Simulation summary

crystal, symmetry, case, method, remark, result
C54 RuAl2, -, "substitutional In on the Al site, 1 in 32", PBEsol, -, ΔE_sub 1.55 eV
Ca2Ir3O8, "R-3m, No. 166", -, optB88-vdW, -, electronic DOS in a window of about ±0.4 eV centered on the Fermi energy 0.569 states/eV per atom
Rb2Hg2SnI4, I4/mmm, "(101) surface, 6.3 Å film", r2SCAN, -, theoretical VBM–CBM gap 1.23 eV
Ca3Zn2As4, "C2/m, No. 12", "(010) slab, 4.1 Å film", r2SCAN+SOC, doubtful: it includes the strain energy of another functional's geometry, surface energy σ 0.82 J m⁻²
Sb2SeTe2, "P-1, No. 2", -, PET-OMAD-S+D3(BJ) (machine-learned potential), -, formation energy from the elements -0.16 eV/atom
ordered Ga0.75Al0.25P, "C2221, No. 20", "substitutional Pb on the Al site, 1 in 8", r2SCAN, -, cell parameter a 10.97 angstrom; b lattice parameter 10.97 angstrom; c lattice constant 5.478 angstrom; average bond length at the dopant site (4 nearest neighbors) 2.651 angstrom; relative change in volume per atom 1.341 %
Sc2NbPt9, "P4/mmm, No. 123", "substitutional Hf on the Sc site, 1 in 4", PBEsol, -, electronic DOS in a window of about ±0.4 eV centered on the Fermi energy 0.329 states/eV per atom
ordered PbSe0.5Te0.5, "Pm, No. 6", "substitutional Br on the Te site (site 2 of 3), 1 in 6", r2SCAN, -, cell parameter a 6.402 angstrom; b lattice parameter 6.362 angstrom; c lattice constant 10.05 angstrom; average bond length at the dopant site (6 nearest neighbors) 3.295 angstrom; relative change in volume per atom -1.202 %